DFT results

[HSE06] ZnCdO2 in P-6m2 (remark: doubtful: the cell and its end members may not have kept one structure): formation energy referenced to the P63/mmc phases of CdO and ZnO = 121.1 meV per atom